Computed values

Hf3Ir3Co3AlIn2 [Imm2, No. 44] by r²SCAN → net spin moment 0.25 μB per atom
intermetallic Y6MnSn2, thin (10-10)-oriented layer, about 14 Å thick, orientation given in the ordered crystal's axes, with germanium in place of the outermost tin by GGA-PBEsol → net spin moment 0.00 μB per atom
indium manganese gallium fluoride InMnGaF6 [P312, No. 149], (11-20) surface plane, 8.1 Å thick layer by r²SCAN+rVV10 → net spin moment 0.56 μB per atom
Ni4Zn [I4/m], (110) surface, 11.7 Å film by GGA-PBEsol → net spin moment 0.32 μB per atom
zinc rhodium fluoride ZnRhF6 [R-3, No. 148], (10-10) surface plane, 5.8 Å thick layer by HSE → net spin moment 0.12 μB per atom
intermetallic HfRuFeGa [F-43m, No. 216], (110) surface plane, 4.3 Å thick layer by r²SCAN → net spin moment 0.62 μB per atom
scandium nickel borocarbide (ScNi2B2C), thin (100)-oriented layer, about 8 Å thick, orientation given in the ordered crystal's axes, with copper in place of the outermost nickel by HSE → net spin moment 0.05 μB per atom
uranium iridium silicide UIr2Si2 [P4/nmm, No. 129], (100) surface plane, 8.1 Å thick layer by TASK (remark: not the ground state) → net spin moment 0.47 μB per atom
magnesium vanadium oxide MgVO3 [Cmcm, No. 63] by N12-SX → net spin moment 0.20 μB per atom
intermetallic V2MnPd6 [C2/m, No. 12] by LDA (VWN) → net spin moment 0.39 μB per atom
neptunium osmium silicide NpOs2Si2 [I4/mmm, No. 139], (100) surface plane, 6.2 Å thick layer by DFT-LDA → net spin moment 0.76 μB per atom
intermetallic CoPt [R3m, No. 160] by r²SCAN+rVV10 → net spin moment 1.13 μB per atom [experiment: CoPt (tetragonal, P4/mmm): saturation moment per atom = 1.18 μB]